* Pb3HgSSe3 (space group Cm): HSE volume 29.5 Å³/atom
* monoclinic ordered Zn0.5Hg0.5S (space group No. 11), fixed CdHgS2 cell: HSE calculated smallest direct gap 1.870 eV, hole mass (harmonic mean over directions) 0.427 m_e